First-principles data

[HSE06 hybrid DFT] CoSn4 (I41/acd), (001) surface plane, 11.5 Å film: calculated band gap = 0.00 eV
[HSE06 hybrid DFT] CoPt, slab model of the (001) surface, about 7 Å thick: calculated band gap = 0.00 eV
[r2SCAN+SOC] AgInSn2 (P4/mmm), (110) surface plane, 4.7 Å film: density of states within about 0.2 eV of the Fermi level = 0.595 states/eV per atom
[r2SCAN+D3(BJ)] SrZrO3 (C2/c), (001) surface, 11.1 Å film: electron affinity = 1.47 eV
[DFT (PBEsol)] NdY3S6 (P21/m): net moment = 0.30 μB/atom
[r2SCAN+rVV10] Ge2STe (Pmc21), Al-for-Ge substitution (next to 1 S), 1 in 16 (remark: doubtful): net spin moment of the cell = 0.111 μB, largest spin moment on one atom = 0.018 μB
[SOGGA11] Au5Sn (R32), Pd-for-Sn substitution, 1 in 4 (remark: doubtful: it includes the strain energy of another functional's geometry): substitution energy = 0.35 eV
[PET-OMAD-S (machine-learned potential)] Ir2AuTe4 (Fd-3m), Br-for-Te substitution, 1 in 32: substitution energy = 0.32 eV
[DFT (PBEsol)] Gd3GaO (Pm-3m): spin polarisation near the Fermi level = -63.40 %, largest spin moment on one atom = 6.795 μB
[MACE-MPA-0 (machine-learned potential)] CaMg5Sn6 (C2/m) (remark: doubtful; without LO-TO splitting): top optical phonon = 190 cm-1
[DFT-LDA] Mg2Rh2Al (P4/mbm), (100) surface plane, 9.4 Å film: work function = 3.99 eV
[HSE06 hybrid DFT] Cs2K2ZnBi2 (R-3m): mean electron mass = 0.21 m_e
[LAK] L12 Pd3Sn, Hf-for-Pd substitution, 1 in 24 (remark: doubtful: it includes the strain energy of another functional's geometry): substitution energy = -0.35 eV
[HSE06 hybrid DFT] Ca2NiWO6 (P21/c), (010) surface plane, 11.0 Å film: surface energy = 1.33 J/m2
[DFT-LDA] RbK2TeH (P4/mmm), I-for-Te substitution, 1 in 8: calculated widest gap near the Fermi level = 2.469 eV, calculated gap between filled and empty levels = 0.000 eV
[DFT (PBEsol)] Pd5Sn (Cmmm): density of states within about 0.2 eV of the Fermi level = 0.692 states/eV per atom, shear modulus (Hill average) = 53.16 GPa, Young's modulus (Hill average) = 145.7 GPa, Poisson's ratio (Hill average) = 0.371, longitudinal speed of sound in a polycrystal = 4.684 km/s, transverse speed of sound in a polycrystal = 2.123 km/s
[r2SCAN+D3(BJ)] ZrSn2S2Se4 (C2/m): mean electron mass = 0.85 m_e
[AM05] Ni8In2P (P4/mmm), Se-for-P substitution, 1 in 4: density of states within about 0.4 eV of the Fermi level = 0.835 states/eV per atom
[DFT-LDA] ZrIr6Al5 (Cmmm), (010) surface, 12.5 Å film: calculated band gap = 0.00 eV
[r2SCAN meta-GGA] Ga2AsBi (I-42d), (110) surface plane, 6.4 Å film: surface energy = 0.55 J/m2
[r2SCAN+rVV10] Mn2Ta2O7 (C2/m), P-for-Ta substitution, 1 in 6 (remark: not the ground state): substitution energy = 1.77 eV
[DFT-LDA] InGaSeTe (P3m1), neutral Se vacancy (site 2 of 3), 36-atom cell, from the pure elements (remark: doubtful: it includes the strain energy of another functional's geometry): defect formation energy = 2.91 eV
[r2SCAN meta-GGA] Cu2Sn2P3Sb (C2): lattice constant a = 12.64 Å, lattice constant b = 5.659 Å, lattice constant c = 5.625 Å, density = 5.261 g/cm³, mean distance to the nearest neighbour = 2.367 Å, β of the conventional cell = 114.7 °
[HSE06 hybrid DFT] In4NAs3 (Amm2), neutral As vacancy (site 2 of 2), 32-atom cell, from the pure elements (remark: doubtful: it includes the strain energy of another functional's geometry): defect formation energy = 1.38 eV
[r2SCAN meta-GGA] Sc3In5 (Cmmm), Al-for-In substitution (site 3 of 3), 1 in 20: lattice constant a = 8.878 Å, lattice constant b = 8.946 Å, lattice constant c = 4.494 Å, mean distance from the doped site to its 12 nearest neighbours = 3.126 Å, change in volume per atom = -0.900 %
[r2SCAN meta-GGA] L12 Ni3Sn (Pm-3m), (111) surface plane, 6.4 Å film: surface energy = 1.51 J/m2
[PET-OMat-S (machine-learned potential)] Ag5Au3CuSn2 (Cm): energy of formation = -0.01 eV/atom
[AM05] Mg3CdTe4 (P-4m2), Bi substituting for Te (next to 2 Cd and 2 Mg), 1 in 16 (remark: doubtful): net spin moment of the cell = 0.334 μB, largest spin moment on one atom = 0.100 μB
[DFT (PBEsol)] SnSi11 (C222), neutral Sn vacancy, 48-atom cell: calculated gap between filled and empty levels = 0.000 eV
[HSEsol] D022 NbAl3 (I4/mmm), Cd-for-Al substitution (site 2 of 2), 1 in 27: density of states within about 0.4 eV of the Fermi level = 0.176 states/eV per atom
[r2SCAN meta-GGA] V4Rh (C2/m), (001) surface plane, 13.1 Å film: mean distance to the nearest neighbour = 2.472 Å, distance between the film's outermost nuclei = 12.22 Å, shortest distance between two atoms = 2.383 Å
[DFT (PBEsol)] Cd2MnSbO6 (C2/m) (remark: not the ground state): largest spin moment on one atom = 3.299 μB